Computed values

crystal & space group & system & functional & result \\
\hline
Ti$_2$InC & R3m & - & vdW-DF2 & density of states within about 0.2 eV of the Fermi level 0.377 states/eV per atom; mean Fermi velocity 3.791 10⁵ m/s \\
LaNiCu$_2$ & R3m & - & TASK & density of states within about 0.2 eV of the Fermi level 0.469 states/eV per atom; mean Fermi velocity 4.155 10⁵ m/s \\
Ca$_2$AuGa$_3$ & Cm & - & r²SCAN & density of states within about 0.2 eV of the Fermi level 0.395 states/eV per atom \\
Cd$_2$PtAg & P4/mmm & lattice parameters set to Mg$_2$PtAg values & r2SCAN+SOC & density of states within about 0.2 eV of the Fermi level 0.344 states/eV per atom \\
VNi$_2$Sn & Fm-3m & lattice parameters set to NbNi$_2$Sn values & rMS-RPBEl & density of states within about 0.2 eV of the Fermi level 1.039 states/eV per atom; mean Fermi velocity 2.403 10⁵ m/s; spin polarisation near the Fermi level 37.65 %; largest spin moment on one atom 1.873 μB \\
Ga2AlPSb2 & P3m1 & -1% biaxial strain in the (10-10) plane & r²SCAN & density of states within about 0.2 eV of the Fermi level 0.025 states/eV per atom; energy relative to the unstrained cell 2.138 meV/atom; mean in-plane stress, positive in tension -1.328 GPa \\
ScCuPtSn & F-43m & - & r²SCAN & density of states within about 0.2 eV of the Fermi level 0.329 states/eV per atom; mean Fermi velocity 5.373 10⁵ m/s; Drude plasma energy (mean over directions) 3.880 eV; resistivity times mean free path, ρλ (mean over directions) 18.38 10⁻¹⁶ Ω m² \\
Ti$_4$IrCu & P4/mmm & - & MS0 & density of states within about 0.2 eV of the Fermi level 0.502 states/eV per atom \\
La2Al2S & R-3m & - & mBEEF & density of states within about 0.2 eV of the Fermi level 0.395 states/eV per atom \\
Ta2NbN3 & Amm2 & - & HSE & density of states within about 0.2 eV of the Fermi level 0.024 states/eV per atom \\
PtNiSi$_2$ & Pmc2$_1$ & lattice parameters set to CoNiSi$_2$ values & r2SCAN+SOC & density of states within about 0.2 eV of the Fermi level 0.221 states/eV per atom \\
Nb$_3$Mo$_3$Ge$_2$Si & P-62m & - & GGA-PBEsol & density of states within about 0.2 eV of the Fermi level 0.401 states/eV per atom; shear modulus (Hill average) 111.6 GPa; Young's modulus (Hill average) 287.3 GPa; elastic constant C11 372.0 GPa; elastic constant C12 163.5 GPa; elastic constant C13 159.2 GPa \\
Ir$_4$GeSi & P4/mmm & lattice parameters set to Ni$_4$GeSi values & rev-vdW-DF2 & density of states within about 0.2 eV of the Fermi level 0.608 states/eV per atom \\
Ti$_2$N$_2$Se & P-3m1 & - & vdW-DF2 & density of states within about 0.2 eV of the Fermi level 0.202 states/eV per atom \\
TiIrPtCo & Pmmm & - & HSE & density of states within about 0.2 eV of the Fermi level 0.276 states/eV per atom; mean Fermi velocity 5.835 10⁵ m/s; shear modulus (Hill average) 175.9 GPa; Young's modulus (Hill average) 436.2 GPa; Poisson's ratio (Hill average) 0.240; longitudinal speed of sound in a polycrystal 5.790 km/s \\
Mg$_3$Sc$_3$Au$_2$ & P-62m & lattice parameters set to Mg$_3$Sc$_3$Rh$_2$ values & optB88-vdW & density of states within about 0.2 eV of the Fermi level 0.795 states/eV per atom \\